DFT results

Within r2SCAN meta-GGA, the (310) surface of HoCu3Fe4O12 (Im-3) is found to have a surface energy of 1.4 J/m².
Within r2SCAN meta-GGA, the ZnAg₂SiO₄(101) surface (I4̄, #82) (remark: may be polar) is found to have a surface energy of 0.8 J/m².
Within r²SCAN+rVV10, the Zn₃K₂Se₄(123) surface (Ibam, #72) is found to have a surface energy of 0.4 J/m².
The (112) surface of Ni3Zn (I4/mmm) was studied in r2SCAN meta-GGA, where its surface energy equals 1.8 J/m².
Within r2SCAN meta-GGA, the γ-MoC(101̄0) surface is found to have a surface energy of 3.1 J/m².
the Ti₂Sc₂O₇(100) surface (Fd3̄m, #227) was studied in r2SCAN meta-GGA (remark: perhaps lowered by a distortion), where its surface energy equals 1.2 J/m².
Within r2SCAN meta-GGA, the PdCoV₆(221) surface (Pm3̄, #200) is found to have a surface energy of 2.8 J/m².
Within r2SCAN meta-GGA, the (001) surface of Cs3AcF6 (P21/c) is found to have a surface energy of 0.2 J/m².
The (40-1) surface of Zn2TeS (Cm) was studied in r²SCAN+rVV10 (remark: may be polar), where its surface energy equals 0.6 J/m².
the SnIn₄Se₈(112̄0) surface (R3m, #160) was studied in r2SCAN meta-GGA, where its surface energy equals 0.3 J/m².
Within r²SCAN+rVV10, the Si₁₅AsF₆₄(100) surface (P4̄3m, #215) is found to have a surface energy of 0.1 J/m².
Within r2SCAN meta-GGA, the Au₄LaGe₂(150) surface (Cmmm, #65) is found to have a surface energy of 0.8 J/m².